Simulation summary

NaGeAs (space group R3m), temperature: 900, doping: 20
functional: r2SCAN's bands with HSE06's correction to the gap (with spin-orbit coupling)
computed E_g with SOC (negative values indicate band overlap): 0.75 eV

tetragonal ClCu (space group No. 138), temperature: 600, doping: 21
functional: r2SCAN's bands with HSE06's correction to the gap (with spin-orbit coupling)
computed E_g with SOC (negative values indicate band overlap): 3.76 eV

stannite-type Cu2S4SnZn, temperature: 600, doping: 20
functional: DFT (r2SCAN)
computed E_g with SOC (negative values indicate band overlap): 0.32 eV

ScOCl (space group R-3m), temperature: 600, doping: 21
functional: r2SCAN's bands with HSE06's correction to the gap (with spin-orbit coupling)
computed E_g with SOC (negative values indicate band overlap): 5.11 eV

cubic Li3NaSe4Ti (space group No. 215), temperature: 600, doping: 21
functional: r2SCAN's bands with HSE06's correction to the gap (with spin-orbit coupling)
computed E_g with SOC (negative values indicate band overlap): 3.14 eV

rhombohedral Sb4SeTe2 (space group No. 166), temperature: 300, doping: 20
functional: DFT (r2SCAN)
computed E_g with SOC (negative values indicate band overlap): 0.08 eV

vacancy-ordered double perovskite Cl6PdRb2
functional: r2SCAN's bands with HSE06's correction to the gap (with spin-orbit coupling)
computed E_g with SOC (negative values indicate band overlap): 2.26 eV

Tl2PdCl6 (space group Fm-3m), temperature: 600, doping: 21
functional: r2SCAN's bands with HSE06's correction to the gap (with spin-orbit coupling)
computed E_g with SOC (negative values indicate band overlap): 1.70 eV

trigonal Hf2Ni2S3Se (space group No. 156), temperature: 600, doping: 21
functional: DFT (r2SCAN)
computed E_g with SOC (negative values indicate band overlap): 0.14 eV

orthorhombic CuRbTe (space group No. 51)
functional: r2SCAN's bands with HSE06's correction to the gap (with spin-orbit coupling)
computed E_g with SOC (negative values indicate band overlap): 1.93 eV

LiPbTb3Te3 (space group Pm-3m), temperature: 300, doping: 20
functional: DFT (r2SCAN)
remark: 4f levels left out
computed E_g with SOC (negative values indicate band overlap): -0.19 eV

KCuTe (space group P63/mmc), temperature: 600, doping: 20
functional: r2SCAN's bands with HSE06's correction to the gap (with spin-orbit coupling)
computed E_g with SOC (negative values indicate band overlap): 1.63 eV

cubic S4Tl3V (space group No. 217), temperature: 600, doping: 21
functional: r2SCAN's bands with HSE06's correction to the gap (with spin-orbit coupling)
computed E_g with SOC (negative values indicate band overlap): 2.71 eV

rhombohedral AcO2Rb (space group No. 166), temperature: 300, doping: 20
functional: r2SCAN's bands with HSE06's correction to the gap (with spin-orbit coupling)
computed E_g with SOC (negative values indicate band overlap): 4.02 eV

monoclinic O4PtU (space group No. 12), temperature: 600, doping: 20
functional: DFT (r2SCAN)
computed E_g with SOC (negative values indicate band overlap): 0.64 eV

trigonal CeNa2P2 (space group No. 164), temperature: 600, doping: 21
functional: DFT (r2SCAN)
computed E_g with SOC (negative values indicate band overlap): 0.82 eV